When a Ru atom (bonded to 10 C) of intact adsorbed RuCp2 on Ru(0001), with a quarter layer of O in hcp hollows (2×2) (coverage 0.99 per nm²) is calculated with r²SCAN ΔSCF on r²SCAN+rVV10 geometries (remark: its lab check passed, but had no case like this; less sure for a transition metal in a compound), the Ru 3d5/2 core-level binding energy relative to E$_{F}$ (calibrated against one experimental peak) is 280.23 eV, the XPS chemical shift of Ru 3d5/2 from the substrate component is 0.24 eV, the Ru 3d5/2 CLS in the initial-state approximation, relative to the substrate peak is -1.26 eV and the final-state component of the Ru 3d5/2 CLS (referenced to the substrate line) is 1.50 eV.